Computed values

Within HSE06 on r2SCAN geometries, a Ga atom (bonded to 4 O; 3.54 Å from the defect) at an O vacancy holding one H (charge -1; as H on metal; the missing O was bonded to 2 Ga and 1 Zn; nearest metals Zn at 1.7 Å, Ga at 1.7 Å, Ga at 2.1 Å, Zn at 3.4 Å and Ga at 3.5 Å) in gallium zinc oxide (amorphous, 1 Ga per 1 Zn) (remark: such values missed their lab check; a learned potential made the glass; metals trap two of the electrons) is found to have a ⁷¹Ga quadrupole coupling C_Q (eQV_zz/h) of -22.7 MHz.

S substituting for O in sapphire (Al₂O₃) (RTA at 300 K, 1×10²⁰ cm⁻³ defects in the +4 charge state, S displaced on relaxation into an interstitial–vacancy-like pair, without phonon–carrier scattering) was studied in r2SCAN + T-matrix and Boltzmann transport (remark: this method missed its lab check on dopants that give free carriers; the defect's scattering is probably a little low), where its 50% accumulation frequency of the lattice thermal conductivity equals 3.6 THz and its cutoff phonon mean free path for 50% accumulation of κ_lat equals 49 nm.

The F-Zr pair (Fᵢ–Zr_In) in bixbyite In₂O₃ in Ia-3 (charge +1, spin 1/2, on the In site with 6 O at a mean 2.19 Å, about C1 symmetry, nucleus: In with 6 O at 2.09 to 2.23 Å, 2.13 Å from the atom with the most spin) was studied in HSE06 (remark: a lower, rearranged state exists; the isotropic part lacks core polarization), where its A(¹¹⁵In) principal value (smallest in magnitude) equals -92.3 MHz, its intermediate-magnitude principal value of the ¹¹⁵In hyperfine tensor equals -94.7 MHz and its largest-magnitude principal value of the ¹¹⁵In hyperfine tensor equals -100 MHz.

The vacancy-Zn pair (V_N–Zn_Al) in AlN (charge -1, spin 1/2, about Cs symmetry, nucleus: N with 4 Al at 1.88 to 1.90 Å, 3.72 Å from the atom with the most spin, mean of 2 alike) was studied in DD-PBE0 on HSE06 geometries, where its a_iso(¹⁴N) equals 12.5 MHz, its nitrogen-14 anisotropic hyperfine parameter (A∥ − a)/2 equals 1.33 MHz, its e²Qq/h (¹⁴N) equals -0.20 MHz and its net unpaired spin inside the atomic Voronoi polyhedron equals 0.030 electrons.

Within r2SCAN, the recoil ejection of O from the surface of initially bare Ru(10-10), then modified (added O: 13.1 per nm²) (kick along the outward normal to the O atom, which has 2 O-Ru bonds to the surface and is outermost, 0.92 nm² cell at 0 K) is found to have a pre-kick mean O-Ru bond length to the surface of 1.91 angstrom, an initial Bader charge of the O recoil atom of -0.66 e and a mean Bader charge on the bonded Ru neighbors before the kick of 0.71 e.

An O atom (bonded to 1 Ga and 3 Zn; 3.08 Å from the defect) at an O vacancy (charge 0; the missing O was bonded to 4 Zn; nearest metals Zn at 1.5 Å, Zn at 1.7 Å, Zn at 2.4 Å, Zn at 2.9 Å and Zn at 3.0 Å) in gallium zinc oxide (amorphous, 1 Ga per 5 Zn) was studied in LAK on r2SCAN geometries (remark: such values missed their lab check; a learned potential made the glass; includes a lasting rearrangement of the glass), where its C_Q(¹⁷O) equals -2.95 MHz.

Within r2SCAN+rVV10, one CH₄ molecule on an unsupported monolayer of h-BN perforated by an 16-atom pore with the four-ring pyrene geometry and 10 singly H-capped rim atoms (saddle-point configuration for permeation, upper denotes one of the optimized defect's two different faces) (remark: the top lies outside the opening, and another way may avoid it) is found to have a highest harmonic vibrational frequency of the guest (sheet fixed) of 3144 cm^-1, a harmonic frequency of the adsorbate's 2nd highest mode (frozen substrate) of 3138 cm^-1, a 3rd highest guest harmonic frequency in the rigid-membrane approximation of 3135 cm^-1, a harmonic frequency of the guest's 4th highest mode (frozen sheet) of 3029 cm^-1, a harmonic frequency of the guest's 5th highest mode (frozen sheet) of 1548 cm^-1 and a harmonic frequency of the guest's 6th highest mode (frozen sheet) of 1545 cm^-1.

The ligand transfer F* + B(CH3)3 → CH3* + BF(CH3)2, which hands CH3 to a top Mg atom (originally bonded to 5 F) on (110) MgF₂ (A = 1.58 nm² per surface cell) was studied in rev-vdW-DF2//r2SCAN+rVV10 (remark: r2SCAN+rVV10 missed its lab check on barriers; a lower path may exist; the product has a lower form), where its effective activation energy E_a,eff (largest uphill climb from any state to a later one, desorption included) equals 2.93 eV.